Computed values

HSE06 on r2SCAN geometries gives an In atom (bonded to 5 O and 1 H; to 5 O without the defect; 2.15 Å from the defect) at an O vacancy holding one H (charge -1; as H on metal; the missing O was bonded to 1 In, 1 Ga and 1 Zn; nearest metals Zn at 1.8 Å, In at 2.4 Å, Ga at 2.8 Å, In at 2.9 Å and Zn at 3.0 Å) in amorphous InGaZnO4 of low density (5.53 g/cm³) (remark: such values missed their lab check, which had only other elements; a learned potential made the glass; metals trap two of the electrons, and in HSE06 such forms are almost never as stable as charge +1; includes a lasting rearrangement of the glass) a quadrupole coupling C_Q of ¹¹⁵In of 184 MHz.